DFT results

With r²SCAN, we obtain for Co3Al3Cr2O12 (R3) a computed E_g of 1.7 eV.
Calculations on palladium zinc phosphide (Pd5ZnP) (P4/mmm) with r²SCAN yield a net spin moment of 0.0 μB/atom.